- monoclinic Na2Cu4S3 in C2/m, neutral Cu_{Na} center (13-fold site), supercell size: 36 atoms: r²SCAN calculated HOMO-LUMO gap 0.000 eV